Computed values

Be3La2P4 (P-6m2); r2SCAN+D3(BJ); mean atomic volume: 22 Å3/atom